Task: estimate the ωB97X result for Al1 Li1 O6 Sn2 (R3, No. 146).
Answer: calculated E_g^dir 9.373 eV

Q: What does GGA-PBEsol give for At1 Na1 O3 (R3c, No. 161)?
A: The V/N is 14.7 A^3/atom.

Q: What does GGA-PBEsol give for Ba1 Cu1 La1 S2 Te1 (Cmcm, No. 63)?
A: The hole eff. mass (directional harmonic avg.) is 0.517 m_0 and the highest zone-center phonon frequency of the computed cell is 265.9 cm⁻¹.

Task: estimate the r²SCAN result for Mo2 Ti3 (R-3m, No. 166) (+1% equibiaxial strain in (0001)).
Answer: D(E) averaged from about 0.2 eV below to about 0.2 eV above E_F 1.184 states/eV per atom, strain energy E_s 2.929 meV per atom and average of the two in-plane principal stresses (tension taken as positive) 2.900 GPa

Q: What does HSE give for pyrite-type MgO2 (-3% equibiaxial strain in (001)) (remark: without LO-TO splitting)?
A: The top zone-centre optical mode is 1004 cm⁻¹.

Q: What does r²SCAN give for CrGaV2O8 (C2/m)?
A: The formation enthalpy is -2.42 eV/atom.

Task: estimate the r²SCAN result for ordered Sc0.25In0.5Al0.25N (Pmm2, No. 25).
Answer: V/N 11.3 A^3/atom

Task: estimate the HSE result for Sn1 Zr2 (P4/nmm, No. 129).
Answer: V/N 22.8 A^3/atom

Task: estimate the HSE result for Ni2 Sc2 Zn1 (Immm, No. 71).
Answer: calculated E_g 0.00 eV

Q: What does r²SCAN give for ordered Ga0.75Al0.25Sb0.75As0.25 (Pm, No. 6)?
A: The formation enthalpy is -0.28 eV/atom.

Q: What does GGA-PBEsol give for ordered Mg1.5Hg0.5PbS3 (P3m1, No. 156) (remark: without LO-TO splitting)?
A: The top zone-centre optical mode is 354 cm⁻¹.

Task: estimate the AM05 result for La1 Ti2 Zn1 (P4/mmm, No. 123).
Answer: lowest optical-branch frequency at the BZ center (negative for an imaginary mode) 94.46 cm⁻¹

Q: What does r2SCAN+D3(BJ) give for As2 Bi4 Se3 (P-3m1, No. 164)?
A: The lowest optical-branch frequency at the BZ center (negative for an imaginary mode) is 17.28 cm⁻¹.

Q: What does GGA-PBEsol give for SrHfN2 (P4/nmm) (on the lattice of BaHfN2)?
A: The ε_s is 48.0.

Task: estimate the DFT-LDA result for In2AlBN4 (Amm2).
Answer: formation enthalpy -0.58 eV/atom

Task: estimate the GGA-PBEsol result for Ag1 Ga1 O2 (C2/m, No. 12).
Answer: θ_D from elastic constants 379.7 K, elastic modulus C11 245.7 GPa, elastic modulus C12 90.65 GPa, elastic modulus C13 85.14 GPa, elastic modulus C33 441.2 GPa and elastic modulus C44 15.62 GPa

Task: estimate the HSE result for Cl6 In1 Li2 Na1 (R3, No. 146) (same cell size and shape as Li2AgInCl6).
Answer: calculated E_g^dir 5.167 eV

Q: What does GGA-PBEsol give for Cl1 I2 Rb3 (P-3m1, No. 164)?
A: The hole eff. mass (directional harmonic avg.) is 1.308 m_0, the shear modulus (VRH average) is 6.11 GPa, the Hill-averaged Young's modulus is 15.75 GPa, the elastic modulus C11 is 19.89 GPa and the elastic modulus C12 is 7.16 GPa.

Task: estimate the r²SCAN result for SnGeSeTe (R3m) (at 0.5 GPa) (remark: without LO-TO splitting).
Answer: top zone-centre optical mode 178 cm⁻¹

Task: estimate the HSE result for Hg1 Li2 S3 Se1 Si1 (Cm, No. 8).
Answer: formation enthalpy -0.93 eV/atom

Task: estimate the r2SCAN+rVV10 result for ordered GeS0.4Se1.2Te0.4 (P3m1, No. 156) (remark: without LO-TO splitting).
Answer: top zone-centre optical mode 357 cm⁻¹

Q: What does GGA-PBEsol give for Bi1 Ga2 La1 O6 (R3, No. 146)?
A: The lowest optical-branch frequency at the BZ center (negative for an imaginary mode) is 89.69 cm⁻¹.

Task: estimate the GGA-PBEsol result for In2 N4 Sc1 Y1 (P-42m, No. 111).
Answer: V/N 15.7 A^3/atom

Task: estimate the DFT-LDA result for Al1 La2 Te1 (Cmcm, No. 63) (same cell size and shape as La2InTe).
Answer: D(E) averaged from about 0.2 eV below to about 0.2 eV above E_F 0.861 states/eV per atom

Q: What does r²SCAN give for Ag3 Sr1 Zn2 (P6/mmm, No. 191)?
A: The D(E) averaged from about 0.2 eV below to about 0.2 eV above E_F is 0.266 states/eV per atom, the ħω_p (directional average) is 6.299 eV, the intraband plasma frequency ω_p (E ∥ ab) is 5.338 eV, the Drude plasma energy ħω_p along the c axis is 7.878 eV, the orientationally averaged ρλ figure of merit is 13.09 10⁻¹⁶ Ω m² and the basal-plane ρλ is 16.68 10⁻¹⁶ Ω m².

Task: estimate the HSE06+D3(BJ) result for I6 Sn1 Sr2 (C2/m, No. 12).
Answer: formation enthalpy -1.77 eV/atom

Task: estimate the TASK result for P1 Ti1 (Fm-3m, No. 225) (same cell size and shape as AlP).
Answer: D(E) averaged from about 0.2 eV below to about 0.2 eV above E_F 0.659 states/eV per atom and ⟨v_F⟩ 5.445 10⁵ m/s

Task: estimate the MACE-MPA-0 (machine-learned potential) result for Hg1 Sn1 Yb1 (P6_3mc, No. 186) (-2% equibiaxial strain in (0001)).
Answer: strain energy E_s 9.181 meV per atom and average of the two in-plane principal stresses (tension taken as positive) -2.909 GPa

Task: estimate the r²SCAN result for Fe1 Hf4 Ni1 (P4/mmm, No. 123).
Answer: density ρ 13.05 g/cc, ⟨d_NN⟩ 2.742 Å, a-axis length 3.167 Å, c 10.51 Å and average of the 14 shortest interatomic distances from the Hf site 3.052 Å

Q: What does PET-OMAD-S (machine-learned potential) give for Pb1 S4 Sr2 Zn1 (P2/m, No. 10)?
A: The lowest optical-branch frequency at the BZ center (negative for an imaginary mode) is -98.89 cm⁻¹.

Task: estimate the r2SCAN+SOC result for Ta1 W1 (Fd-3m, No. 227).
Answer: D(E) averaged from about 0.2 eV below to about 0.2 eV above E_F 0.750 states/eV per atom

Task: estimate the GGA-PBEsol result for Cu1 La1 Sr2 (P4mm, No. 99).
Answer: lowest optical-branch frequency at the BZ center (negative for an imaginary mode) 51.55 cm⁻¹, phonon-limited basal-plane resistivity at 300 K 131.2 μΩ·cm, c-axis electron-phonon resistivity at 300 K 155.9 μΩ·cm, dimensionless electron–phonon coupling λ_el-ph 0.765 and electron MFP at 300 K 1.593 nm